Simulation summary

## FrCsBaSrF6 in F-43m
DFT (PBEsol) results
remark: doubtful: the cell and its end members may not have kept one structure
ΔH_mix relative to Fr2BaSrF6 (Fm-3m) and Cs2BaSrF6 (Fm-3m): 0.061 meV/atom